| compound | system | theory | remark | result |
|---|---|---|---|---|
| m-HfO2(-111) with surface hydroxyls present as bridging OH (2.3 nm⁻²) and terminal OH (2.3 nm⁻²) | reaction O-H* + HfCl4 → O-HfCl3* + HCl at a full inhibitor layer of (dimethylamino)trimethylsilane (bound by SiMe3(NMe2) + H* → SiC3H9* + C2H7N; 3.1 per nm²), 1.31 nm² cell, gas at 10 Pa | transition-state theory on HSE06-D3(BJ)//r2SCAN+rVV10 | not checked against measurements; a higher saddle may lie on the way; an unconfirmed saddle; with estimated vibrations | log10 of the rate constant from the adsorbed state in s⁻¹ at 250 °C -15.4 |
| bare Cu(111) slab | reaction Ru(tmm)(CO)3 → Ru(CO)3* + tmm* (Ru(tmm)(CO)3 = tricarbonyl(trimethylenemethane)ruthenium) at a full inhibitor layer of p-toluidine (bound by toluidine → C7H8N* + ½ H2; 4.0 per nm²), 1.48 nm² cell, gas at 10 Pa | transition-state theory on optB88-vdW//r2SCAN+rVV10 | not checked against measurements; a surface atom is drawn up, over an unknown barrier; from a constrained structure, not a true saddle; its electronic state is in doubt; with estimated vibrations | log10 of the rate constant from the adsorbed state in s⁻¹ at 250 °C -21.3 |
| bare W(110) | reaction MoCl5 → MoCl4* + Cl* at a full inhibitor layer of C6H6 (bound by C6H6 → C6H5* + ½ H2; 2.7 per nm²), 1.48 nm² cell, gas at 10 Pa | transition-state theory on rev-vdW-DF2//r2SCAN+rVV10 | not checked against measurements; each molecule is taken to wait as the bound ion; from a constrained structure, not a true saddle; the adsorbed precursor is ionized, so this holds only at about one per cell; the inhibitors move aside, over an unknown barrier; the rate leaves out the wait in a deeper state, so may be far too fast; the top may be a constrained point on the way into the layer; the top may be too high; with estimated vibrations | log10 of the rate constant from the adsorbed state in s⁻¹ at 400 °C 2.0; log10 of the site-normalised forward rate (s⁻¹) at 400 °C, reverse step neglected -1.0 |